Crystal  Symmetry  Case  Functional  Defect formation energy (DFE) with EF at the center of the band gap, under defect-favoring growth conditions [eV]
Ga3 O5 Rb1  Pmma  hydrogen in an interstitial position  the study of a defect (r2SCAN, against HSE06's band edges)  -0.22
Hg1 Se3 Zn2  Cc  arsenic-on-selenium substitution  the study of a defect (r2SCAN+rVV10, against HSE06's band edges, with one trapped carrier's self-interaction removed)  1.01
Al1 Sb1  P6_3mc  hydrogen in an interstitial position  the study of a defect (r2SCAN, against HSE06's band edges)  1.69
Au2 Hf1 Mg1 O4  Pbcn  nitrogen-on-oxygen substitution  the study of a defect (r2SCAN, against HSE06's band edges, with one trapped carrier's self-interaction removed)  3.85
HgCd3Se4  P-43m  As on Se's site  the study of a defect (r2SCAN+rVV10, against HSE06's band edges, with one trapped carrier's self-interaction removed)  1.41
Hf3 O8 Sn1  C2/c  missing oxygen atom  the study of a defect (r2SCAN, against HSE06's band edges)  1.95
ordered ZnSe0.5S0.5  I-42d  phosphorus-on-sulfur substitution  the study of a defect (r2SCAN, against HSE06's band edges)  0.52
ordered MgSe0.5S0.5  Pmc2_1  lithium-on-magnesium substitution  the study of a defect (r2SCAN, against HSE06's band edges, with one trapped carrier's self-interaction removed)  0.34